1. Ga5Al3N7Sb [P3m1]: MACE-MPA-0 (machine-learned potential) bulk modulus 105 GPa
2. SnCSi₆ [Cm, no. 8]: GFN1-xTB (tight binding) bulk modulus 75 GPa
3. HfNi₂Ga [Fm-3m, no. 225]: PBEsol bulk modulus 180 GPa
4. VCr₃ [Fm-3m, no. 225]: PBEsol bulk modulus 262 GPa
5. CuInSn [P21/m]: PBEsol bulk modulus 65 GPa
6. Ir₃Ga [I4/mcm, no. 140]: r²SCAN bulk modulus 301 GPa
7. Ti₃Pt₃Sn₂Si [P3m1, no. 156]: PET-OMat-S (machine-learned potential) bulk modulus 144 GPa
8. HgZn₅S₃Se₃ [P3m1, no. 156]: PBEsol bulk modulus 68 GPa